Simulation summary

Sc3TlB (Pm-3m), r2SCAN structure / DFT-PBEsol / product of bulk resistivity and electron mean free path, ρ₀λ, for constant mean free path: 18.6 ×10⁻¹⁶ Ω m²
HgMg2 (#62), r2SCAN-relaxed structure, b < a < c / LAK / resistivity–mean free path product for transport along a, constant-λ approximation: 12.7 ×10⁻¹⁶ Ω m² / product of bulk resistivity and electron mean free path for current along b, with constant mean free path: 12.8 ×10⁻¹⁶ Ω m² / ρ₀λ product along c (constant mean free path approximation): 12.2 ×10⁻¹⁶ Ω m² / ρλ product (constant mean free path, from the direction-averaged conductivity): 12.6 ×10⁻¹⁶ Ω m²
RuHfGe (#189), at the r2SCAN equilibrium geometry / LAK / resistivity–mean free path product for transport along a, constant-λ approximation: 57.2 ×10⁻¹⁶ Ω m² / ρ₀λ product along c (constant mean free path approximation): 7.09 ×10⁻¹⁶ Ω m² / ρλ product (constant mean free path, from the direction-averaged conductivity): 17.0 ×10⁻¹⁶ Ω m²
Ni2LuSi2 (#139) / LAK (remark: not checked against measurements) / resistivity–mean free path product for transport along a, constant-λ approximation: 11.4 ×10⁻¹⁶ Ω m² / ρ₀λ product along c (constant mean free path approximation): 7.61 ×10⁻¹⁶ Ω m² / directionally averaged resistivity–mean free path product, constant-λ approximation: 9.80 ×10⁻¹⁶ Ω m²
Zn3Ni2Ca (#191), at the r2SCAN equilibrium geometry / hybrid DFT (HSE06) / resistivity–mean free path product for transport along a, constant-λ approximation: 15.4 ×10⁻¹⁶ Ω m² / ρ₀λ product along c (constant mean free path approximation): 7.82 ×10⁻¹⁶ Ω m² / ρλ product (constant mean free path, from the direction-averaged conductivity): 11.6 ×10⁻¹⁶ Ω m²
filled skutterudite SnCo4Sb12, at the r2SCAN equilibrium geometry / DFT (r2SCAN) / product of bulk resistivity and electron mean free path, ρ₀λ, for constant mean free path: 27.2 ×10⁻¹⁶ Ω m²
KBi2 (Fd-3m), r2SCAN structure / hybrid DFT (HSE06) (remark: without dispersion, so weakly bound layers or chains may lie too far apart) / product of bulk resistivity and electron mean free path, ρ₀λ, for constant mean free path: 14.5 ×10⁻¹⁶ Ω m²
Ag16Ca6N (#229), at the r2SCAN equilibrium geometry / DFT-PBEsol / product of bulk resistivity and electron mean free path, ρ₀λ, for constant mean free path: 25.2 ×10⁻¹⁶ Ω m²
GaNi2Lu6 (#71), structure optimized with r2SCAN, axes chosen so that c > b > a / DFT (r2SCAN) / resistivity–mean free path product for transport along a, constant-λ approximation: 24.4 ×10⁻¹⁶ Ω m² / product of bulk resistivity and electron mean free path for current along b, with constant mean free path: 36.1 ×10⁻¹⁶ Ω m² / ρ₀λ product along c (constant mean free path approximation): 44.1 ×10⁻¹⁶ Ω m² / ρλ product (constant mean free path, from the direction-averaged conductivity): 32.8 ×10⁻¹⁶ Ω m²
D019 AlLa3, at the r2SCAN equilibrium geometry / r2SCAN with spin–orbit coupling / resistivity–mean free path product for transport along a, constant-λ approximation: 13.3 ×10⁻¹⁶ Ω m² / ρ₀λ product along c (constant mean free path approximation): 21.5 ×10⁻¹⁶ Ω m² / ρλ product (constant mean free path, from the direction-averaged conductivity): 15.3 ×10⁻¹⁶ Ω m²
NiTaTe2 (#53), DFT structure at the r2SCAN level, a axis longest and c shortest / DFT-PBEsol (remark: without dispersion, so weakly bound layers or chains may lie too far apart) / resistivity–mean free path product for transport along a, constant-λ approximation: 71.6 ×10⁻¹⁶ Ω m² / product of bulk resistivity and electron mean free path for current along b, with constant mean free path: 104 ×10⁻¹⁶ Ω m² / ρ₀λ product along c (constant mean free path approximation): 17.1 ×10⁻¹⁶ Ω m² / ρλ product (constant mean free path, from the direction-averaged conductivity): 36.6 ×10⁻¹⁶ Ω m²
sodium thallide (#63), DFT structure at the r2SCAN level, a axis longest and c shortest / LAK / resistivity–mean free path product for transport along a, constant-λ approximation: 32.5 ×10⁻¹⁶ Ω m² / product of bulk resistivity and electron mean free path for current along b, with constant mean free path: 12.7 ×10⁻¹⁶ Ω m² / ρ₀λ product along c (constant mean free path approximation): 14.7 ×10⁻¹⁶ Ω m² / ρλ product (constant mean free path, from the direction-averaged conductivity): 16.9 ×10⁻¹⁶ Ω m²
SnY3C (#221), at the r2SCAN equilibrium geometry / LAK / product of bulk resistivity and electron mean free path, ρ₀λ, for constant mean free path: 22.8 ×10⁻¹⁶ Ω m²
LaNiIn4 (Cmcm), r2SCAN structure, axes a < c < b / DFT-PBEsol / resistivity–mean free path product for transport along a, constant-λ approximation: 15.7 ×10⁻¹⁶ Ω m² / product of bulk resistivity and electron mean free path for current along b, with constant mean free path: 28.7 ×10⁻¹⁶ Ω m² / ρ₀λ product along c (constant mean free path approximation): 17.4 ×10⁻¹⁶ Ω m² / ρλ product (constant mean free path, from the direction-averaged conductivity): 19.2 ×10⁻¹⁶ Ω m²
Y5Ge3C (P63/mcm), r2SCAN structure / LAK / resistivity–mean free path product for transport along a, constant-λ approximation: 73.1 ×10⁻¹⁶ Ω m² / ρ₀λ product along c (constant mean free path approximation): 14.6 ×10⁻¹⁶ Ω m² / ρλ product (constant mean free path, from the direction-averaged conductivity): 31.3 ×10⁻¹⁶ Ω m²
face-centered cubic barium, at the r2SCAN equilibrium geometry / r2SCAN with spin–orbit coupling (remark: the lattice has imaginary phonons at 295 K in one or more functionals) / product of bulk resistivity and electron mean free path, ρ₀λ, for constant mean free path: 40.4 ×10⁻¹⁶ Ω m²
Rh3YSi2 (#74), at the r2SCAN equilibrium geometry, lattice constants ordered c < a < b / DFT (r2SCAN) / resistivity–mean free path product for transport along a, constant-λ approximation: 21.2 ×10⁻¹⁶ Ω m² / product of bulk resistivity and electron mean free path for current along b, with constant mean free path: 60.6 ×10⁻¹⁶ Ω m² / ρ₀λ product along c (constant mean free path approximation): 61.9 ×10⁻¹⁶ Ω m² / ρλ product (constant mean free path, from the direction-averaged conductivity): 37.5 ×10⁻¹⁶ Ω m²
tetragonal hafnium dihydride, at the r2SCAN equilibrium geometry / hybrid DFT (HSE06) / resistivity–mean free path product for transport along a, constant-λ approximation: 19.0 ×10⁻¹⁶ Ω m² / ρ₀λ product along c (constant mean free path approximation): 18.0 ×10⁻¹⁶ Ω m² / ρλ product (constant mean free path, from the direction-averaged conductivity): 18.7 ×10⁻¹⁶ Ω m²
PdZrSi (#62), r2SCAN-relaxed structure, b < a < c / LAK (remark: its Fermi surface is small, so slight doping could change this greatly) / resistivity–mean free path product for transport along a, constant-λ approximation: 168 ×10⁻¹⁶ Ω m² / product of bulk resistivity and electron mean free path for current along b, with constant mean free path: 117 ×10⁻¹⁶ Ω m² / ρ₀λ product along c (constant mean free path approximation): 189 ×10⁻¹⁶ Ω m² / ρλ product (constant mean free path, from the direction-averaged conductivity): 152 ×10⁻¹⁶ Ω m²
YPd2Si (Pnma), r2SCAN structure, axes c < b < a / LAK / resistivity–mean free path product for transport along a, constant-λ approximation: 30.4 ×10⁻¹⁶ Ω m² / product of bulk resistivity and electron mean free path for current along b, with constant mean free path: 18.9 ×10⁻¹⁶ Ω m² / ρ₀λ product along c (constant mean free path approximation): 52.8 ×10⁻¹⁶ Ω m² / ρλ product (constant mean free path, from the direction-averaged conductivity): 28.7 ×10⁻¹⁶ Ω m²
PbCdCa (#189), at the r2SCAN equilibrium geometry / r2SCAN with spin–orbit coupling / resistivity–mean free path product for transport along a, constant-λ approximation: 51.3 ×10⁻¹⁶ Ω m² / ρ₀λ product along c (constant mean free path approximation): 68.7 ×10⁻¹⁶ Ω m² / ρλ product (constant mean free path, from the direction-averaged conductivity): 56.0 ×10⁻¹⁶ Ω m²
thiospinel nickel cobalt sulfide, at the r2SCAN equilibrium geometry / hybrid DFT (HSE06) / product of bulk resistivity and electron mean free path, ρ₀λ, for constant mean free path: 19.9 ×10⁻¹⁶ Ω m²
Ta3S2 (#39), at the r2SCAN equilibrium geometry, lattice constants ordered c < a < b / LAK (remark: its Fermi surface is small, so slight doping could change this greatly) / resistivity–mean free path product for transport along a, constant-λ approximation: 272 ×10⁻¹⁶ Ω m² / product of bulk resistivity and electron mean free path for current along b, with constant mean free path: 1480 ×10⁻¹⁶ Ω m² / ρ₀λ product along c (constant mean free path approximation): 246 ×10⁻¹⁶ Ω m² / ρλ product (constant mean free path, from the direction-averaged conductivity): 356 ×10⁻¹⁶ Ω m²
SnPd2Lu (#225), at the r2SCAN equilibrium geometry / r2SCAN with spin–orbit coupling / product of bulk resistivity and electron mean free path, ρ₀λ, for constant mean free path: 13.9 ×10⁻¹⁶ Ω m²